Within HSE, platinum in an interstitial position in alpha-quartz silicon(IV) oxide (P3₂21) (M_tot = 0 μ_B at q = +2, M_tot = 1 μ_B at q = +1) (remark: such values missed their lab check) is found to have a Franck–Condon shift d_FC in charge state +2, from the geometry of charge state +1 of 1.39 eV, a Huang–Rhys factor in charge state +2, starting from the geometry of charge state +1 of 55, a ħΩ (charge +2, +2/+1 configuration coordinate) of 20 meV, a Franck–Condon shift d_FC in charge state +1, from the geometry of charge state +2 of 1.86 eV, a Huang–Rhys factor in charge state +1, starting from the geometry of charge state +2 of 110 and a ħΩ (charge +1, +2/+1 configuration coordinate) of 15 meV.

Substitutional lithium on the indium site in ZB indium monophosphide (M_tot = 0 μ_B at q = 0, M_tot = 1 μ_B at q = -1) was studied in DD-r2SCAN (remark: one charge would lose its carrier to a band; from an extrapolated curve; such values missed their lab check), where its Franck–Condon shift d_FC in charge state 0, from the geometry of charge state -1 equals 1.10 eV and its Franck–Condon shift d_FC in charge state -1, from the geometry of charge state 0 equals 2.14 eV.

Substitutional silicon on the hafnium site in monoclinic hafnium(IV) oxide (M_tot = 1 μ_B at q = -1, M_tot = 0 μ_B at q = -2) was studied in DD-r2SCAN (remark: such values missed their lab check), where its Franck–Condon shift d_FC in charge state -1, from the geometry of charge state -2 equals 1.30 eV, its Huang–Rhys factor in charge state -1, starting from the geometry of charge state -2 equals 25, its ħΩ (charge -1, -1/-2 configuration coordinate) equals 48 meV, its Franck–Condon shift d_FC in charge state -2, from the geometry of charge state -1 equals 1.10 eV, its Huang–Rhys factor in charge state -2, starting from the geometry of charge state -1 equals 22 and its ħΩ (charge -2, -1/-2 configuration coordinate) equals 43 meV.

Within r²SCAN, the vacancy–silicon complex (V_N–Si_N) in β-trisilicon tetranitride (N sites: CN = 3 to Si, d_avg = 1.74 Å, and CN = 3 to Si, d_avg = 1.74 Å, M = 1 μB (q = -1), 0 μB (q = -2)) (remark: one charge is never the lowest (negative U); such values missed their lab check) is found to have a Franck–Condon shift d_FC in charge state -1, from the geometry of charge state -2 of 0.76 eV, a Huang–Rhys factor in charge state -1, starting from the geometry of charge state -2 of 16, a ħΩ (charge -1, -1/-2 configuration coordinate) of 39 meV, a Franck–Condon shift d_FC in charge state -2, from the geometry of charge state -1 of 0.71 eV, a Huang–Rhys factor in charge state -2, starting from the geometry of charge state -1 of 15 and a ħΩ (charge -2, -1/-2 configuration coordinate) of 38 meV.

Within HSE, substitutional rhenium on the gallium site in hexagonal gallium mononitride (M_tot = 0 μ_B at q = +4, M_tot = 1 μ_B at q = +3) (remark: an unsure charge correction; such values missed their lab check) is found to have a Franck–Condon shift d_FC in charge state +4, from the geometry of charge state +3 of 0.60 eV, a Huang–Rhys factor in charge state +4, starting from the geometry of charge state +3 of 12, a ħΩ (charge +4, +4/+3 configuration coordinate) of 44 meV, a Franck–Condon shift d_FC in charge state +3, from the geometry of charge state +4 of 0.62 eV, a Huang–Rhys factor in charge state +3, starting from the geometry of charge state +4 of 12 and a ħΩ (charge +3, +4/+3 configuration coordinate) of 45 meV.

Hydrogen in an interstitial position in hafnium zirconate (Pc) (M_tot = 0 μ_B at q = +1, M_tot = 1 μ_B at q = 0) was studied in DD-r2SCAN (remark: one charge is never the lowest (negative U); from an extrapolated curve; such values missed their lab check), where its Franck–Condon shift d_FC in charge state 0, from the geometry of charge state +1 equals 1.01 eV and its Huang–Rhys factor in charge state 0, starting from the geometry of charge state +1 equals 20.

Substitutional fluorine on the carbon site in 4H-carborundum (P6₃mc) (C(h) site, total magnetization 1 μ_B (q = 0) and 0 μ_B (q = -1), metastable structure at q = 0) was studied in HISS (remark: such values missed their lab check), where its Franck–Condon shift d_FC in charge state 0, from the geometry of charge state -1 equals 0.61 eV, its Huang–Rhys factor in charge state 0, starting from the geometry of charge state -1 equals 10, its ħΩ (charge 0, 0/-1 configuration coordinate) equals 55 meV, its Franck–Condon shift d_FC in charge state -1, from the geometry of charge state 0 equals 0.47 eV, its Huang–Rhys factor in charge state -1, starting from the geometry of charge state 0 equals 7.2 and its ħΩ (charge -1, 0/-1 configuration coordinate) equals 58 meV.

Substitutional arsenic on the oxygen site in β-gallium sesquioxide (O site with 3 Ga ligands, mean bond length 1.91 Å, net spin moment 0 μB when the charge is +1 and 1 μB when it is 0, metastable geometry at charge +1) was studied in DD-r2SCAN (remark: a lower electronic state was found; one charge is never the lowest (negative U); from an extrapolated curve; such values missed their lab check), where its Franck–Condon shift d_FC in charge state 0, from the geometry of charge state +1 equals 2.42 eV.

Within DD-r2SCAN, the vacancy–tellurium complex (V_Si–Te_Si) in diamond cubic elemental silicon (M_tot = 1 μ_B at q = +1, M_tot = 2 μ_B at q = 0) (remark: the spin is unsure; such values missed their lab check) is found to have a Franck–Condon shift d_FC in charge state +1, from the geometry of charge state 0 of 0.15 eV, a Huang–Rhys factor in charge state +1, starting from the geometry of charge state 0 of 12, a ħΩ (charge +1, +1/0 configuration coordinate) of 13 meV, a Franck–Condon shift d_FC in charge state 0, from the geometry of charge state +1 of 0.22 eV, a Huang–Rhys factor in charge state 0, starting from the geometry of charge state +1 of 16 and a ħΩ (charge 0, +1/0 configuration coordinate) of 14 meV.

Within r²SCAN, W on Zr's site in monoclinic ZrO2 (P21/c) (net spin 2 μB at charge 0 and 3 μB at charge -1) (remark: from an extrapolated curve; such values missed their lab check) is found to have a Franck–Condon shift d_FC in charge state -1, from the geometry of charge state 0 of 0.95 eV and a Huang–Rhys factor in charge state -1, starting from the geometry of charge state 0 of 33.

Si on Ga's site next to a vacancy of O in InGaZnO4 (P2/m) (with its cations ordered, on the O site with 1 Ga + 3 In neighbours at a mean 2.15 Å, net spin 1 μB at charge +2 and 0 μB at charge +1, in a metastable form at charge +1) was studied in HISS (remark: one charge is never the lowest (negative U); the pair isn't bound at some charges; such values missed their lab check), where its Franck–Condon shift d_FC in charge state +2, from the geometry of charge state +1 equals 1.16 eV, its Huang–Rhys factor in charge state +2, starting from the geometry of charge state +1 equals 48, its ħΩ (charge +2, +2/+1 configuration coordinate) equals 20 meV, its Franck–Condon shift d_FC in charge state +1, from the geometry of charge state +2 equals 0.83 eV, its Huang–Rhys factor in charge state +1, starting from the geometry of charge state +2 equals 31 and its ħΩ (charge +1, +2/+1 configuration coordinate) equals 21 meV.

Within DD-r2SCAN, carbon in an interstitial position in sapphire (aluminum(III) oxide) (net spin moment: 0 μB for charge +4, 1 μB for charge +3, metastable defect configuration for charge +3) (remark: the same atoms are lower as another defect; an unsure charge correction; such values missed their lab check) is found to have a Franck–Condon shift d_FC in charge state +4, from the geometry of charge state +3 of 2.12 eV, a Huang–Rhys factor in charge state +4, starting from the geometry of charge state +3 of 43, a ħΩ (charge +4, +4/+3 configuration coordinate) of 44 meV, a ħΩ (charge +3, +4/+3 configuration coordinate) of 45 meV and an emission linewidth at 0 K for hole capture by the +3 charge state of 0.80 eV.

Within r²SCAN, nitrogen in an interstitial position in zincite (zinc monoxide) (M_tot = 0 μ_B at q = +3, M_tot = 1 μ_B at q = +2) (remark: the same atoms are lower as another defect; a lower electronic state was found; one charge is never the lowest (negative U); one charge would lose its carrier to a band; such values missed their lab check) is found to have a Franck–Condon shift d_FC in charge state +3, from the geometry of charge state +2 of 0.99 eV, a Huang–Rhys factor in charge state +3, starting from the geometry of charge state +2 of 39, a ħΩ (charge +3, +3/+2 configuration coordinate) of 22 meV and a ħΩ (charge +2, +3/+2 configuration coordinate) of 23 meV.

Substitutional titanium on the gallium site in zincblende gallium monoarsenide (F4̄3m) (M_tot = 1 μ_B at q = 0, M_tot = 2 μ_B at q = -1) was studied in DD-r2SCAN (remark: such values missed their lab check), where its Franck–Condon shift d_FC in charge state 0, from the geometry of charge state -1 equals 0.08 eV, its Huang–Rhys factor in charge state 0, starting from the geometry of charge state -1 equals 4.0, its ħΩ (charge 0, 0/-1 configuration coordinate) equals 19 meV, its Franck–Condon shift d_FC in charge state -1, from the geometry of charge state 0 equals 0.08 eV, its Huang–Rhys factor in charge state -1, starting from the geometry of charge state 0 equals 3.9 and its ħΩ (charge -1, 0/-1 configuration coordinate) equals 19 meV.